Calculated properties

When MgLi2Cl4 in Imma, #74 is calculated with r2SCAN+rVV10, the incompressibility is 34 GPa.